Simulation summary

Compound	Case	Theory	Remark	Result
aqueous cleavage of the Si-H bond of SiH-H on an edge of a ten-atom cage cut from silicon and capped with H, as on a (100) face (a cluster model of silicon) by F⁻ with NH4⁺	direct reaction with 1 M pre-associated etchant without forming an adduct, 3 extra explicit solvent waters	PBE0-D3(BJ)/SMD//B3LYP-D4	this method missed its lab check; the change with temperature is unreliable; a lower path may exist	log10 of the Eyring rate constant per bond (s⁻¹) at 80 °C and 1 M preassociated etchant -2.1
silicon nitride wet-etch step in which H2O cleaves the Si-N bond of the model cluster SiF3-N(SiH3)2 in aqueous solution	microsolvated by 2 additional waters, in pure water, associative channel	LC-ωPBE-D3(BJ)/SMD//B3LYP-D4	this method missed its lab check; the change with temperature is unreliable; ωB97M-V's Si-N barriers are far below those from measured etch rates	base-10 logarithm of the per-bond Eyring rate (s⁻¹) in neat water at 80 °C 4.8; base-10 logarithm of the per-bond Eyring rate (s⁻¹) in neat water at 160 °C 4.6
the aqueous cleavage of the Si-O bond of Si(OH)3-OPO(OH)2 (a cluster model of phosphosilicate glass) by OH⁻ with N(CH3)4⁺	3 further explicit waters, etchant at 1 mol/L, its parts already together, associative path	r2SCAN-D4/SMD//B3LYP-D4	this method missed its lab check; the change with temperature is unreliable	log10 of the Eyring rate constant per bond (s⁻¹) at 80 °C and 1 M preassociated etchant 5.0
H3PO4-mediated Ti–O bond scission in the TiO2 model cluster TiF3-OTi(OH)3 in water	3 additional explicit water molecules, 1 M etchant, pathway in which the metal first binds the incoming group	LC-ωPBE-D3(BJ)/SMD//B3LYP-D4	this method missed its lab check; the change with temperature is unreliable; the metal has fewer neighbors than in many solids, so may react far more easily than its film; the metal may hold too few waters; ωB97M-V's barriers on metals are below measured ones; forms with a further bridge, which can be much lower, were left out	base-10 logarithm of the per-bond Eyring rate in s⁻¹ at 80 °C and an etchant concentration of 1 mol L⁻¹ 5.5; base-10 logarithm of the per-bond Eyring rate in s⁻¹ at 160 °C and an etchant concentration of 1 mol L⁻¹ 6.7
HCl-mediated Y–O bond scission in the Y2O3 model cluster Y(OH)F(H2O)-OY(OH)2(H2O) in water	pathway with the new ligand coordinating to the metal first, 3 additional explicit waters, preformed etchant complex at 1 mol/L	LC-ωPBE-D3(BJ)/SMD//B3LYP-D4	this method missed its lab check; the metal has fewer neighbors than in many solids, so may react far more easily than its film; the metal may hold too few waters; ωB97M-V's barriers on metals are below measured ones; forms with a further bridge, which can be much lower, were left out	log10 of the Eyring rate constant per bond (s⁻¹) at 25 °C and 1 M preassociated etchant 4.8
H3PO4-mediated Si–O bond scission in the SiGe model cluster Si(GeH3)3-OH in water	microsolvated by 3 additional H2O, c(etchant) = 1 mol/L, direct path without an adduct	PBE0-D3(BJ)/SMD//B3LYP-D4	this method missed its lab check; the change with temperature is unreliable	base-10 logarithm of the per-bond Eyring rate in s⁻¹ at 80 °C and an etchant concentration of 1 mol L⁻¹ 0.8; base-10 logarithm of the per-bond Eyring rate in s⁻¹ at 160 °C and an etchant concentration of 1 mol L⁻¹ 1.1
Si–O scission (cluster: Si(CH3)2(OH)-OSiH3, model for: low-k OSG, etchant: aq. H2F3⁻)	with 3 extra explicit water molecules and 1 M etchant, via an associative route	LC-ωPBE-D3(BJ)/SMD//B3LYP-D4	this method missed its lab check; the change with temperature is unreliable	base-10 logarithm of the per-bond Eyring rate in s⁻¹ at 80 °C and an etchant concentration of 1 mol L⁻¹ -0.5
Ge–Si bond cleavage in Ge(OH)3-SiH3 (SiGe cluster model) by OH⁻ and N(CH3)4⁺ in aqueous solution	microsolvated by 3 additional H2O, c(preassociated etchant) = 1 mol/L, associative path	r2SCAN-D4/SMD//B3LYP-D4	this method missed its lab check; the change with temperature is unreliable; ωB97M-V's barriers for Ge and SiGe are far above those from measured etch rates	log10 of the Eyring rate constant per bond (s⁻¹) at 80 °C and 1 M preassociated etchant -0.2
the aqueous cleavage of the Ti-N bond of Ti(OOH)(OH)2-NHTi(OH)3 (a cluster model of titanium nitride in peroxide) by acid hydrolysis with H3O⁺	3 further explicit waters, etchant at 1 mol/L, hydrolysis	PBE0-D3(BJ)/SMD//B3LYP-D4	this method missed its lab check; the change with temperature is unreliable; the metal has fewer neighbors than in many solids, so may react far more easily than its film; the metal may hold too few waters; ωB97M-V's barriers on metals are below measured ones; forms with a further bridge, which can be much lower, were left out	base-10 logarithm of the per-bond Eyring rate in s⁻¹ at 80 °C and an etchant concentration of 1 mol L⁻¹ 9.6; base-10 logarithm of the per-bond Eyring rate in s⁻¹ at 160 °C and an etchant concentration of 1 mol L⁻¹ 9.0
aqueous cleavage of the Si-Si bond of Si(OH)3-SiH2CH3 (a cluster model of carbon-doped silicon) by F⁻	with 3 extra explicit water molecules and 1 M etchant, via an associative route	LC-ωPBE-D3(BJ)/SMD//B3LYP-D4	this method missed its lab check; the change with temperature is unreliable	base-10 logarithm of the per-bond Eyring rate in s⁻¹ at 80 °C and an etchant concentration of 1 mol L⁻¹ -3.5
Si-H bond cleavage in SiH(SiH3)2-H (Si cluster model) by aqueous F⁻	no further explicit waters, etchant at 1 mol/L, associative path	ωB97M-V/C-PCM//B3LYP-D4	this method missed its lab check; the change with temperature is unreliable; rough, as its top isn't a saddle; with so few waters the barrier may be far off	base-10 logarithm of the per-bond Eyring rate in s⁻¹ at 80 °C and an etchant concentration of 1 mol L⁻¹ -0.3
oxidation of the Si-Ge bond in the SiGe cluster model SiF3-Ge(GeH3)3 by aqueous peracetic acid	multistep oxidation in 1 M etchant with 3 extra explicit solvent waters	PBE0-D3(BJ)/SMD//B3LYP-D4	this method missed its lab check; the change with temperature is unreliable; ωB97M-V's barriers for Ge and SiGe are far above those from measured etch rates	base-10 logarithm of the per-bond Eyring rate in s⁻¹ at 80 °C and an etchant concentration of 1 mol L⁻¹ 2.8
the aqueous cleavage of the Si-O bond of SiF3-OSiH3 (a cluster model of SiO2) by OH⁻	no further explicit waters, etchant at 1 mol/L, associative path	PBE0-D3(BJ)/SMD//B3LYP-D4	this method missed its lab check; the change with temperature is unreliable; with so few waters the barrier may be far off	base-10 logarithm of the per-bond Eyring rate in s⁻¹ at 80 °C and an etchant concentration of 1 mol L⁻¹ -0.1
the aqueous cleavage of the Si-O bond of Si(OH)3-OH by OH⁻	4 further explicit waters, etchant at 1 mol/L, associative path	LC-ωPBE-D3(BJ)/SMD//B3LYP-D4	this method missed its lab check; the change with temperature is unreliable	base-10 logarithm of the per-bond Eyring rate in s⁻¹ at 80 °C and an etchant concentration of 1 mol L⁻¹ 4.5
Si–O bond cleavage in Si(OSiH3)2(OH)-OH (SiO2 cluster model) by HF2⁻ and NH4⁺ in aqueous solution	microsolvated by 3 additional H2O, c(preassociated etchant) = 1 mol/L, associative path	LC-ωPBE-D3(BJ)/SMD//B3LYP-D4	this method missed its lab check; the change with temperature is unreliable	log10 of the Eyring rate constant per bond (s⁻¹) at 80 °C and 1 M preassociated etchant 2.5
Si–O bond cleavage in Si(OH)2F-OSi(OH)3 (a cluster model of SiO2) by HF2⁻ in aqueous solution	with 4 extra explicit water molecules and 1 M etchant, via an associative route	ωB97M-V/C-PCM//B3LYP-D4	this method missed its lab check; the change with temperature is unreliable; the vibrations don't confirm a saddle	base-10 logarithm of the per-bond Eyring rate in s⁻¹ at 80 °C and an etchant concentration of 1 mol L⁻¹ 7.4
scission of the Zn-O linkage in Zn(OH)(H2O)2-OSn(OH)3, a cluster model for an oxide containing In, Ga, Zn or Sn such as IGZO or ITO, by H2C2O4 in water	3 additional explicit water molecules, 1 M etchant, pathway in which the metal first binds the incoming group	ωB97M-V/C-PCM//B3LYP-D4	this method missed its lab check; the change with temperature is unreliable; the metal has fewer neighbors than in many solids, so may react far more easily than its film; the metal may hold too few waters; ωB97M-V's barriers on metals are below measured ones; forms with a further bridge, which can be much lower, were left out	base-10 logarithm of the per-bond Eyring rate in s⁻¹ at 80 °C and an etchant concentration of 1 mol L⁻¹ 11.8
Si–Ge bond cleavage in SiH2(OH)-GeH3 (SiGe cluster model) by OH⁻ and N(CH3)4⁺ in aqueous solution	microsolvated by 3 additional H2O, c(preassociated etchant) = 1 mol/L, associative path	LC-ωPBE-D3(BJ)/SMD//B3LYP-D4	this method missed its lab check; the change with temperature is unreliable; ωB97M-V's barriers for Ge and SiGe are far above those from measured etch rates	log10 of the Eyring rate constant per bond (s⁻¹) at 80 °C and 1 M preassociated etchant 5.5
aqueous-phase scission of the hafnium–oxygen bond in HfF3-OHf(OH)3 (a molecular model for HfO2) by H2O2 (whose oxygen–oxygen bond stays intact)	3 additional explicit water molecules, 1 M etchant, pathway in which the metal first binds the incoming group	r2SCAN-D4/SMD//B3LYP-D4	this method missed its lab check; the change with temperature is unreliable; the metal has fewer neighbors than in many solids, so may react far more easily than its film; the metal may hold too few waters; ωB97M-V's barriers on metals are below measured ones; forms with a further bridge, which can be much lower, were left out	base-10 logarithm of the per-bond Eyring rate in s⁻¹ at 80 °C and an etchant concentration of 1 mol L⁻¹ 4.3
the aqueous cleavage of the Ga-P bond of Ga(OH)2(H2O)-PH2 (a cluster model of GaP) by H3PO4	3 further explicit waters, etchant at 1 mol/L, a path on which the metal first binds the new group	ωB97M-V/C-PCM//B3LYP-D4	this method missed its lab check; the change with temperature is unreliable; the metal has fewer neighbors than in many solids, so may react far more easily than its film; the metal may hold too few waters; ωB97M-V's barriers on metals are below measured ones	base-10 logarithm of the per-bond Eyring rate in s⁻¹ at 80 °C and an etchant concentration of 1 mol L⁻¹ 2.0; base-10 logarithm of the per-bond Eyring rate in s⁻¹ at 160 °C and an etchant concentration of 1 mol L⁻¹ 4.0
the aqueous cleavage of the Ge-H bond of GeH2(GeH3)-H (a cluster model of germanium) by HF with H3O⁺	3 further explicit waters, etchant at 1 mol/L, its parts already together, direct path with no adduct	ωB97M-V/C-PCM//B3LYP-D4	this method missed its lab check; the change with temperature is unreliable; ωB97M-V's barriers for Ge and SiGe are far above those from measured etch rates	log10 of the Eyring rate constant per bond (s⁻¹) at 80 °C and 1 M preassociated etchant -10.2
Ti-O bond scission in TiF3-OSi(OH)3 (Ti silicate cluster model) by H2O2 in water without O-O bond cleavage	3 additional explicit water molecules, 1 M etchant, pathway in which the metal first binds the incoming group	PBE0-D3(BJ)/SMD//B3LYP-D4	this method missed its lab check; the change with temperature is unreliable; the metal has fewer neighbors than in many solids, so may react far more easily than its film; the metal may hold too few waters; ωB97M-V's barriers on metals are below measured ones; forms with a further bridge, which can be much lower, were left out	base-10 logarithm of the per-bond Eyring rate in s⁻¹ at 80 °C and an etchant concentration of 1 mol L⁻¹ 9.1
cleavage of the Al–N bond by aqueous F⁻ in the Al(OH)F(H2O)-NHAl(OH)2(H2O) cluster model of AlN	3 additional explicit water molecules, 1 M etchant, pathway in which the metal first binds the incoming group	r2SCAN-D4/SMD//B3LYP-D4	this method missed its lab check; the change with temperature is unreliable; the metal has fewer neighbors than in many solids, so may react far more easily than its film; the metal may hold too few waters; ωB97M-V's barriers on metals are below measured ones; forms with a further bridge, which can be much lower, were left out	base-10 logarithm of the per-bond Eyring rate in s⁻¹ at 80 °C and an etchant concentration of 1 mol L⁻¹ 6.3
In–P bond cleavage in In(OH)2(H2O)-PH2 (a cluster model of InP) by OH⁻ in aqueous solution	4 additional explicit water molecules, 1 M etchant, hydrolysis	ωB97M-V/C-PCM//B3LYP-D4	this method missed its lab check; the change with temperature is unreliable; the metal has fewer neighbors than in many solids, so may react far more easily than its film; the metal may hold too few waters; ωB97M-V's barriers on metals are below measured ones	base-10 logarithm of the per-bond Eyring rate in s⁻¹ at 80 °C and an etchant concentration of 1 mol L⁻¹ -2.3